First-principles data

In2ZnGeN4 (space group I-42m), (0 0 1) surface by r2SCAN+rVV10 (remark: may be polar) => surface energy 2.47 J/m^2
AgHoBaTe3 (space group Cmcm), (0 0 1) surface by r2SCAN => surface energy 0.44 J/m^2
Ni4LaSi (space group Cmmm), (1 1 0) surface, spin-restricted by LDA => surface energy 1.87 J/m^2
CuSr8Ba7O16 (space group C2/m), (1 0 0) surface by r2SCAN => surface energy 0.87 J/m^2
TaBi3O7 (space group C2221), (1 1 0) surface by r2SCAN => surface energy 0.49 J/m^2
C40 TiSi2, (22-43) surface by r2SCAN => surface energy 1.85 J/m^2
Ca2Ni9Ga (space group Cmmm), (110) surface by r2SCAN => surface energy 1.67 J/m^2
AlTiAu2 (space group Fm-3m), (3 1 1) surface by r2SCAN+rVV10 => surface energy 1.64 J/m^2
PrGeBi (space group Cmcm), (0 1 0) surface by r2SCAN+rVV10 => surface energy 0.90 J/m^2
Ni3Zr2Si (space group P63/mmc), (11-21) surface, spin-restricted by r2SCAN => surface energy 2.20 J/m^2
Ta7S12 (space group C2/m), (0 0 1) surface by r2SCAN+rVV10 => surface energy 0.21 J/m^2
Mo2BC (space group Cmcm), (1 3 1) surface by PBEsol => surface energy 2.66 J/m^2
BiRbO2 (space group C2/c), (0 1 0) surface by r2SCAN+rVV10 => surface energy 0.29 J/m^2
Sn3Zr5C (space group P63/mcm), (11-22) surface by r2SCAN => surface energy 1.60 J/m^2
Cd2PbAs4 (space group Pnma), (100) surface by r2SCAN => surface energy 0.34 J/m^2
Pb7BeTi12O32 (space group Cm), (201) surface by r2SCAN+rVV10 => surface energy 0.84 J/m^2
W7PdSe16 (space group P1), (0 0 1) surface by r2SCAN+rVV10 => surface energy 0.19 J/m^2
Sc3CO2 (space group C2/m), (131) surface by r2SCAN => surface energy 1.35 J/m^2
Zn23Mg12CaO36 (space group Cm), (0 1 0) surface by r2SCAN => surface energy 1.22 J/m^2
TaBaO3 (space group Pm-3m), (1 1 0) surface by r2SCAN => surface energy 1.40 J/m^2
BeCu4Er (space group R3m), (02-21) surface by r2SCAN => surface energy 1.74 J/m^2
GaZnNi (space group I4/mmm), (0 0 1) surface, spin-restricted by r2SCAN+rVV10 => surface energy 1.22 J/m^2
ZrHf14PdO32 (space group P1), (1 1 1) surface by r2SCAN (remark: may be polar) => surface energy 1.32 J/m^2
ScTe (space group P63/mmc), (20-23) surface by r2SCAN+rVV10 (remark: perhaps lowered by a distortion) => surface energy 0.87 J/m^2
SrLiSb (space group Pnma), (1 0 2) surface by r2SCAN (remark: perhaps lowered by a distortion) => surface energy 0.65 J/m^2
Cu7Ge (space group P21/m), (4 0 1) surface by r2SCAN => surface energy 1.32 J/m^2
Mg2AsN3 (space group Cmc21), (0 1 0) surface by r2SCAN+rVV10 => surface energy 1.68 J/m^2
GaAu2Mg (space group P63/mmc), (10-11) surface by r2SCAN => surface energy 0.97 J/m^2
Ni2LaGeSb (space group P4/nmm), (2 0 1) surface, spin-restricted by r2SCAN => surface energy 1.25 J/m^2
FeTaSe3 (space group P21/m), (100) surface by r2SCAN+rVV10 => surface energy 0.17 J/m^2
SnAgTe2 (space group R-3m), (01-12) surface by r2SCAN+rVV10 (remark: perhaps lowered by a distortion) => surface energy 0.59 J/m^2
AlScY (space group Cmcm), (0 0 1) surface by r2SCAN+rVV10 => surface energy 1.39 J/m^2